Calculated properties

With PET-OMat-S+D3(BJ) (machine-learned potential), we obtain for NaCaLuH6 (#174) a bulk modulus of 49 GPa. With SG4, we obtain for Pt7Al (#225) a bulk modulus of 276 GPa. Calculations on LiCu3 (#221) with GGA-PBEsol yield a bulk modulus of 108 GPa. With PET-OMat-S (machine-learned potential), we obtain for TaNiPd (#59) a bulk modulus of 200 GPa. With PET-MAD-S 1.6+D3(BJ) (machine-learned potential), we obtain for BaYSe2F (#123) a bulk modulus of 59 GPa. Calculations on Ca4HgPb2 (#166) with SevenNet-l3i5 (machine-learned potential) yield a bulk modulus of 30 GPa. With PET-OMAD-S (machine-learned potential), we obtain for Ga4As3Sb (#215) a bulk modulus of 60 GPa. With r²SCAN, we obtain for WRu2Ga (#123) a bulk modulus of 275 GPa. With MACE-MPA-0 (machine-learned potential), we obtain for Co9InSn2 (#164) a bulk modulus of 175 GPa. With N12, we obtain for Na2BeSnP2 (#156) (fixed Na2BeGeP2 cell) a bulk modulus of 59 GPa. With SevenNet-l3i5 (machine-learned potential), we obtain for MgWMn2B4 (Pmmm) (on the lattice of MgCrMn2B4) a bulk modulus of 270 GPa. With SevenNet-0 (machine-learned potential), we obtain for PtGe4 (P3121) a bulk modulus of 84 GPa. Calculations on Fe4Co3Ni (#139) with MACE-MPA-0 (machine-learned potential) yield a bulk modulus of 196 GPa. Calculations on Hf5Zn2Al (#139) (fixed Ti5Zn2Al cell) with GGA-PBEsol yield a bulk modulus of 222 GPa. With GGA-PBEsol, we obtain for MoCr2InB4 (#47) a bulk modulus of 225 GPa. With r²SCAN, we obtain for TaRhCo4 (#216) (remark: doubtful) a bulk modulus of 233 GPa.